GGA-PBEsol predicts that B4PAs2Sb [R3m, #160] has a volume of 14.1 Å³/atom. PBEsol+SOC gives ZrRhBi [F-43m] a volume of 21.5 Å³/atom.